Calculated properties

Q: What does DFT (r2SCAN) give for orthorhombic Y₃Si₅ (001) (space group Fdd2) (remark: on the first side of (001), next to Si and Y)?
A: The dissociation barrier of adsorbed NH₃ (r2SCAN) is 1.15 eV, the r2SCAN NH₃(g) dissociative chemisorption barrier is 0.31 eV, the r2SCAN dissociative adsorption energy of NH₃ (adjacent fragments) is -1.02 eV and the r2SCAN transition-state energy for NH₃ dissociation is 0.311 eV.

Q: What does r2SCAN+rVV10 give for rhombohedral MgIn₂N₂ (space group R-3m)?
A: The crystallographic density Dx is 6.50 g cm⁻³, the energy relative to competing phases is 0 meV per atom and the cohesion energy is 3.74 eV/atom.

Task: estimate the HSE06, as a correction to r2SCAN+rVV10 result for the (100) surface of SrCaPb (space group Pnma) (against: Si) (remark: about 0.8 eV more on a face of like energy).
Answer: HSE06 depth of the valence band maximum below the vacuum level 2.31 eV and HSE06 electron affinity 1.73 eV

Task: estimate the the study of a defect in HSE06 (with r2SCAN's lattice and size correction) result for the Ti_Al defect in tetragonal ZnAl₂GeN₄ (space group I-42m).
Answer: donor level below the CBM (HSE06) 1.06 eV and deepest defect level from the nearest band edge (HSE06) 1.06 eV